Q: What does r²SCAN+U give for CuK2Cs4Si2O8 (P42/mnm)?
A: The Curie Weiss temperature is -0.72 K.

Q: What does DFT-r2SCAN give for Cu2Pd3W (P4/mmm) (remark: metallic, and in good metals electrons carry most of the heat)?
A: The electronic thermal conductivity by Wiedemann Franz at 300 K is 49 W/(m K), the bulk over shear modulus is 2.56, the longitudinal sound speed is 4.92 km/s, the transverse sound speed is 2.49 km/s, the mean sound speed is 2.79 km/s, the Debye temperature is 346 K and the minimum lattice thermal conductivity is 0.96 W/(m K).